DFT results

Task: estimate the MS-B86bl result for a neutral aluminum vacancy (V_Al) (next to 8 Ru) in Al3RhRu2 (P4/mmm) (24-atom simulation cell).
Answer: DOS within ~0.4 eV of EF 0.743 states/eV per atom

Q: What does SevenNet-l3i5 (machine-learned potential) give for the (100) Ni2Si2Yb surface (I4/mmm) (film thickness 7.8 Å)?
A: The γ_surf is 1.2 J/m^2.

Q: What does r2SCAN give for Ga2Pu (Fd-3m)?
A: The DOS within ~0.4 eV of EF is 1.158 states/eV per atom, the degree of spin polarisation around EF is 67.22 % and the maximum local spin moment is 5.246 Bohr magnetons.

Task: estimate the HSE06 result for MgTe (F-43m).
Answer: cell length a 19.39 Å
As measured, it has a = 6.42 Å (zincblende).

Q: What does TASK give for AlRuU (P-62m)?
A: The DOS within ~0.4 eV of EF is 1.217 states/eV per atom, the degree of spin polarisation around EF is 45.42 % and the maximum local spin moment is 2.349 Bohr magnetons.

Task: estimate the r2SCAN+D3(BJ) result for NiPt3S8 (R-3m).
Answer: volume 19 Å3/atom

Task: estimate the PBEsol result for the (11-20) AlCoIr2 surface (P3m1) (film thickness 4.1 Å).
Answer: average nearest-neighbor distance 2.429 Å, slab thickness between the outermost nuclei 2.869 Å and minimum nearest-neighbour distance 2.199 Å

Task: estimate the PBEsol result for a (001)-oriented surface of Bi2O2S (bismuth oxysulfide) (Pnnm) (film thickness 5.7 Å).
Answer: electron work function 4.9 eV